Computed values

crystal; space group; case; functional; remark; result
aqueous silicon nitride etch step in which water breaks the Si-N bond of the model cluster Si(OH)3-NHSiH3 with the help of ethylene diamine; -; 3 further explicit waters, etchant at 1 mol/L, associative path; ωB97M-V/C-PCM//B3LYP-D4; this method missed its lab check; "Gibbs energy of the reactant complex relative to the separated reactants (25 °C) 6.9 kJ/mol; Gibbs energy of the first transition state relative to the separated reactants (Si-O forms and H transfer, 25 °C) 50.7 kJ/mol; Gibbs energy of the first intermediate relative to the separated reactants (adduct, 25 °C) 39.4 kJ/mol; Gibbs energy of the second transition state relative to the separated reactants (H transfer, 25 °C) 67.1 kJ/mol; Gibbs energy of the second intermediate relative to the separated reactants (adduct, 25 °C) 25.1 kJ/mol; Gibbs energy of the third transition state relative to the separated reactants (Si-N breaks, 25 °C) 24.8 kJ/mol"
InGaZnO4; P2/m; N on O's site next to Si on Ga's site, Ga and Zn ordered in rows, charge 0, on the O site with 2 Ga at 1.90 Å and 2 Zn at 1.99 to 2.34 Å; r2SCAN; such values missed their lab check; "initial-state O 1s binding-energy shift from the perfect crystal (one atom 3.4 Å from the defect's centre, the lower in value of 2 sorts there) -0.33 eV; initial-state O 1s binding-energy shift from the perfect crystal (one atom 3.4 Å from the defect's centre, the higher in value of 2 sorts there) -0.12 eV; initial-state O 1s binding-energy shift from the perfect crystal (one atom 3.6 Å from the defect's centre) -0.32 eV; initial-state O 1s binding-energy shift from the perfect crystal (one atom 4.6 Å from the defect's centre) -0.27 eV"
isolated neutral As–Y diatomic system; -; lowest electronic state found, head-on collision, by centre-of-mass energy; scalar-relativistic PBE0; not checked against measurements; "distance of closest approach (at 1000 eV) 0.618 Å; distance of closest approach (at 3000 eV) 0.4365 Å"
rock salt-type AlN:Ca,V (8.33% Ca, 4.17% V, relative to all cations); -; stress-free, one quasi-random Al42Ca4V2N48 cell; LDA; not checked against measurements; lattice constant a 4.094 Å
Al(CH3O)I adsorbed on Al-terminated Al3Ta(110); -; -; rev-vdW-DF2; -; Al-I bond length within the adsorbate 2.54 Å
AlN; P63mc; ordered alloy with Mn on 1 of 8 Al sites, wurtzite structure, neutral Al7MnN8 cell of symmetry P3m1, in tension along [0001], other stresses relaxed; PBEsol; -; "true tensile stress (at 1% tensile strain) 2.46 GPa; true tensile stress (at 2.5% tensile strain) 6.41 GPa; true tensile stress (at 5% tensile strain) 12.7 GPa; true tensile stress (at 7.5% tensile strain) 19.0 GPa; true tensile stress (at 10% tensile strain) 26.1 GPa; true tensile stress (at 12.5% tensile strain) 32.3 GPa"
an isolated pair of neutral S and Sr atoms; -; lowest electronic state found, spin-unrestricted; scalar-relativistic MP2; unlike r2SCAN's; "net number of unpaired spins (1.2 Å apart) 0.00; net number of unpaired spins (1.4 Å apart) 0.00"
Mo(110), with half a layer of O in threefold hollows (2×1); -; S atom (bonded to H and C, and to Mo of the surface) of intact adsorbed BuSH, coverage 0.89 per nm²; r2SCAN+rVV10; at best metastable, as a reacted form is lower; "bond length S-H 1.35 Å; bond length S-C 1.83 Å; bond length S-Mo (to the surface) 2.59 Å; height above the adsorbate-free surface's top heavy atom 1.4 Å"
intermediate formed when HI oxidatively adds to Ni(CO)3 in the gas phase to afford NiHI(CO)3; -; singlet, with both the old and the new bonds; PW6B95-D3(BJ)//ωB97X-D3(BJ); not checked against measurements; enthalpy at 298 K relative to the separated reactants -20.5 kJ/mol
heavily doped Ge (Fd-3m) with Bi substituting for 0.463% of the host atoms (2.0×10²⁰ cm⁻³); -; periodic array of neutral dopants, at the undoped r2SCAN lattice, no spin-orbit coupling, conduction band edge taken at L; TASK on r2SCAN geometries; "the same calculation in HSE06 missed its lab check; the band edge that is followed isn't the host's outermost in this method"; calculated change in the band gap (undoped host with as many electrons in jellium) -0.004 eV
O vacancy with added H and F near the interface of amorphous Al2O3 on bixbyite In2O3(001); -; 0.0 Å into the bixbyite In2O3 from interface 1; HISS; "one site in one model; not checked against measurements"; "passivation reaction energy (negative if exothermic) exchanging atoms with H2 molecules and F2 molecules (Fermi level at mid-gap of bixbyite In2O3) -6.48 eV; passivation reaction energy (negative if exothermic) from HF (Fermi level at mid-gap of bixbyite In2O3) -3.44 eV"
gas-phase dissociative ionization e⁻ + SiMe2Br → SiMe2⁺ + Br + 2 e⁻; -; -; PBE0-D3(BJ)//ωB97X-D3(BJ); not checked against measurements; thermochemical threshold energy at 0 K 10.88 eV